First-principles data

[transition-state theory on optB88-vdW//r2SCAN+rVV10 (no better than guessing on published processes)] bare Mo(110) surface versus an amorphous Si₃N₄ surface with 4.3 NH₂ per nm² and 4.3 NH per nm², initial uptake of MoCl5 after the inhibitor benzenethiol (100 Pa; a layer with a one-molecule gap in each cell wherever it stays), partial pressure of the precursor: 10 Pa (remark: r2SCAN+rVV10 missed its lab check on sticking probabilities; first steps on ideal surfaces, not a film's selectivity; one patch of a glass that a learned potential made; the slab has a lower form; this approach missed its lab check on selectivity; uptake on Mo(110) may be too high; uptake on Si3N4 may be too high): log10 of the uptake rate ratio of Mo(110) to Si₃N₄ at 250 °C = 0.0, log10 of the uptake rate ratio of Mo(110) to Si₃N₄ at 400 °C = 0.2, log10 of the uptake rate ratio of Mo(110) to Si₃N₄ at 550 °C = 0.9
[optB88-vdW//rev-vdW-DF2] NH₂ adlayer on the Rh(111) surface, lateral cell area: 1.01 nm² (remark: a forced packing, past saturation): adsorbate formation energy averaged over the layer, 15.9 nm⁻², with chemical potentials set by NH₃(g) and H₂(g) = 0.96 eV
[LAK + Boltzmann transport with a constant mean free path] YPtGe (Pnma, #62), r2SCAN-optimized geometry with lattice parameters b < a < c (remark: the same calculation in r2SCAN missed its lab check; a component's sign depends on the scattering that is assumed; so anisotropic that a polycrystal's value can lie far from the mean): ordinary R_H (B ∥ a, B → 0, 295 K) = 4.02 ×10⁻¹⁰ m³/C, normal Hall coefficient at 295 K (low field along b, negative for n-type conduction) = 0.201 ×10⁻¹⁰ m³/C, R_H (ordinary, B → 0, B ∥ c, T = 295 K, negative if electron-like) = 2.79 ×10⁻¹⁰ m³/C, ordinary Hall effect (OHE) coefficient averaged over orientations at 295 K (weak field, negative for electrons) = 2.34 ×10⁻¹⁰ m³/C
[r2SCAN+rVV10//rev-vdW-DF2] the reaction cyclo[CH(SiH)CHCHCHCH]* → (Cp)* + SiH* on Si-terminated TiSi(210) (axes b < c < a) (remark: not checked against measurements): reaction energy with each species adsorbed separately = -0.27 eV
[RPBE-D3//r2SCAN+rVV10] acetic acid adsorbed on Si0.5Ge0.5(100), with OH on each dimer's Si and H on its Ge, on alternate sides of the row, coverage 0.82 per nm², intact (remark: not checked against measurements; one random arrangement of the alloy; at best metastable, as a reacted form is lower in r2SCAN+rVV10): adsorption energy (negative if bound) = -0.77 eV
[HSE06 on r2SCAN geometries] amorphous oxide with a metal composition of In:Ga:Zn = 4:2:3, O atom (bonded to 1 In, 1 Ga and 2 Zn; 3.09 Å from the defect) at interstitial H (charge -1; as a hydroxyl; nearest metals Ga at 2.3 Å, Zn at 2.5 Å, Zn at 2.5 Å, Zn at 2.5 Å and Ga at 2.6 Å) (remark: such values missed their lab check; a learned potential made the glass; it may ionize in a larger cell; metals trap two of the electrons, and in HSE06 such forms are almost never as stable as charge +1): electric quadrupole coupling constant C_Q of the O-17 nucleus = 2.14 MHz
[r2SCAN with a full core hole] amorphous In-Ga-Zn oxide (In:Ga:Zn = 3:1:2), mean spectrum of 8 random O atoms, defect-free, quenched sample 2, 1 eV broadening, energy scale calibrated to ZnO's measured peak (remark: not checked against measurements; a learned potential made the glass): O K-edge XAS peak cross-section (1st of 2 peaks) = 0.97 Mb, O K-edge absorption cross section at the 2nd of 2 peaks = 0.82 Mb
[rev-vdW-DF2] CH2C(CH)CH2 adsorbed on Al/Rh-terminated RhAl(110): shortest C–Al bond length between adsorbate and surface = 1.98 Å, shortest C–Rh bond length between adsorbate and surface = 2.20 Å, longest C-H bond length in the adsorbate = 1.10 Å, maximum C-C bond length within the adsorbate = 1.47 Å
[ωB97M-V//ωB97X-D3(BJ)] gaseous AlCl2(PH3)⁻, in loosely held pieces, anion of: dichloro(phosphine)aluminium: spin multiplicity of the lowest electronic state = 1
[HSE06 on r2SCAN geometries] InGaZnO₄ (amorphous), Ga atom (bonded to 5 O; 3.82 Å from the defect) at an O vacancy (charge 0; the missing O was bonded to 3 In and 1 Zn; nearest metals Zn at 1.6 Å, In at 1.6 Å, In at 2.3 Å, In at 2.5 Å and Ga at 3.6 Å) (remark: such values missed their lab check; a learned potential made the glass; the sign means little, as η is near 1): ⁷¹Ga quadrupolar coupling constant C_Q = 14.1 MHz
[RPBE//rev-vdW-DF2] Ti(N(CH3)2)2Cl2 adsorbed on Si-terminated C54-TiSi2(111) precovered with 17.6 Si per nm², lateral cell area: 1.36 nm² (remark: the same calculation in rev-vdW-DF2 missed its lab check on clean surfaces; the surface itself rearranges; the layer rearranges into a lower form than its reference; the layer has a lower arrangement that the search missed; the search may have missed a lower arrangement of the layer): adsorption energy E_ads (negative = bound) = 0.45 eV
[r2SCAN+rVV10] clean Ru(0001), reaction [C4H9S]* + RuCp2 → C5H5* + [C4H9S]Ru(C5H5) (RuCp2 = bis(cyclopentadienyl)ruthenium) at a full inhibitor layer of butanethiol (bound by BuSH → C4H9S* + ½ H2; 5.7 per nm²), less one molecule per cell,, slab cell with a surface area of 1.57 nm² (remark: not checked against measurements; includes a rearrangement of the surface; the top may be a constrained point on the way into the layer): ΔE‡ relative to the separated reactants = 2.31 eV
[r2SCAN+rVV10 on r2SCAN geometries] interstitial Ga atom in fluorinated silicate glass (SiOF) containing 7% F, energetically preferred site of each cell, arithmetic mean over cells (remark: not checked against measurements; the glass is a bond-switching model): (1+/0) level relative to the valence band maximum = 4.86 eV
[r2SCAN+rVV10] otherwise H-covered Si(110), reaction GeCl4(g) → GeCl3* + Cl* (dissociative adsorption) at two bonded surface atoms (bare Si and bare Si), 1.25 nm² cell (remark: not checked against measurements): binding energy before reaction (negative if bound) = -0.38 eV, reaction energy relative to the separated reactants = -2.99 eV
[ωB97M-V//ωB97X-D3(BJ)] gas-phase DEA reaction CFBrI₂ + e⁻ → CFI₂⁻ + Br (remark: not checked against measurements): reaction threshold energy from thermochemistry at 0 K = -0.04 eV
[optB86b-vdW on r2SCAN geometries] TiAl3 (I4/mmm), W on Ti's site, rich limits set by the pure elements or spontaneous vacancies, ignoring other compounds (remark: not checked against measurements): E_sol(W), Ti-rich, μ_W = E_bulk(W) = 0.73 eV, E_sol(W), Al-rich, μ_W = E_bulk(W) = -0.88 eV
[harmonic transition-state theory on optB88-vdW//rev-vdW-DF2] CH₃CO(ads) → CH₃(ads) + CO(ads) on Mo(321) (remark: the same calculation in rev-vdW-DF2 missed its lab check on barriers): decadic logarithm of the forward rate coefficient in s⁻¹ at 200 °C = 0.7, decadic logarithm of the forward rate coefficient in s⁻¹ at 300 °C = 3.0, decadic logarithm of the forward rate coefficient in s⁻¹ at 400 °C = 4.6, log10 of the reverse rate constant in s⁻¹ at 300 °C, per site at unit coverages = -1.8
[r2SCAN] MoP (P6̄m2, #187), slip by 1/3[21̄1̄0] on the (011̄0) plane: length of the slip vector, b = 3.236 Å
[r2SCAN] α-Al2O3 (R-3c), vacancy of Al next to interstitial H, charge -2, C1 symmetry, local vibrational mode: the 2nd highest of 3, a bend or wag of H across its bond to O: change in harmonic vibrational frequency on ¹⁸O labelling of one ¹⁶O lying 0.99 Å from the H of the defect = -4.4 1/cm
[r2SCAN on r2SCAN+rVV10 geometries] slab model of the tetragonal ZrO₂ (001) surface (P42/nmc, free-standing, 6 cation layers), Miller indices referred to a 3.6 × 3.6 × 5.2 Å cell, under +3% biaxial strain, clean surfaces, symmetry-constrained (remark: not checked against measurements; keeps its phase only while its symmetry is held): γ_surf (mean of both faces, relative to the equally strained crystal) = 1.4 J m⁻², ΔE vs. unstrained bulk m-phase (P21/c) = 563.6 meV per cation, size of the vacuum-level shift from one face to the other = 0.00 eV
[PBEsol on r2SCAN geometries] Mo(110)/a-SiO₂/Mo(110) (+1.8 O/nm²), model's only Mo atom bonded to eight Mo and two O in the electrode in a stack (remark: atoms' shifts narrowly missed their lab check; one small model of the interface; the stack has a lower, rebuilt form): initial-state Mo 3d core-level shift relative to the average line inside the electrode = 0.27 eV
[rev-vdW-DF2//r2SCAN+rVV10] methylated amorphous SiO2 (a model of SiOCH), with 2.8 Si-CH3 and 1.4 OH per nm², carrying the product of O-H* + Ru(C6H6)(chd) → O-Ru(C6H6)(chd·H)*, reaction Ru(C6H6)(chd·H)* + H2 → RuH(C6H6)(chd·H)* + H* (with that H on an atom that held the fragment), slab cell with a surface area of 1.45 nm² (remark: not checked against measurements; a product has no bond to the surface, and might desorb; one patch of a glass that a learned potential made; other bonds change too; the slab may have a lower form): final-state energy with products adsorbed, relative to reactants at infinite separation = -0.38 eV
[r2SCAN+rVV10] germanium-doped ZrO₂, antipolar orthorhombic phase (Pbca), dopant concentration 6.25% of cation sites, epitaxial constraint: polar phase (001), biaxial strain 0%, orientation of lowest energy for this phase, 1 SQS, Zr₃₀Ge₂O₆₄: ECN of Ge = 5.8, mean interatomic distance from Ge to its bonded neighbors = 1.950 Å, ECN of Zr = 6.8, mean interatomic distance from Zr to its bonded neighbors = 2.149 Å, ECN of O = 3.3, mean interatomic distance from O to its bonded neighbors = 2.131 Å
[rev-vdW-DF2] dissociation of adsorbed CH₃CH₂C into adsorbed CH₃CHC and H on the Al/Sc-terminated Al₃Sc(111) surface (remark: not checked against measurements): reaction energy with each species adsorbed separately = -0.29 eV